Computed values

bare Pd(111), surface Pd atom (bonded to 9 Pd, and to C of the adsorbate; 0.1 Å above the adsorbate-free surface's top heavy atom; one of 2 alike) beside intact adsorbed Mo(CO)6, coverage 0.95 per nm²
functional: r2SCAN+rVV10
remark: at best metastable, as a reacted form is lower
shortest Pd–Pd bond: 2.71 angstrom
largest bond length d(Pd–Pd): 2.92 angstrom
Pd–C bond length to the adsorbate: 2.01 angstrom